DFT results

At the DFT (PBEsol) level, orthorhombic SrIrCd₄ intermetallic (space group Pmma) (-1.5% biaxial strain in the (001) plane) shows a DOS near E_F (about ±0.4 eV) of 0.439 states/eV per atom, a ΔE vs. the undeformed cell of 2.949 meV/atom and an avg. in-plane stress (+ = tension) of -1.328 GPa. At the DFT (PBEsol) level, MnFeNiO4 (space group Imma) shows a DOS near E_F (about ±0.4 eV) of 0.346 states/eV per atom, a spin polarisation in the vicinity of the Fermi level of 71.38 % and a highest spin moment of any atom of 3.135 μB.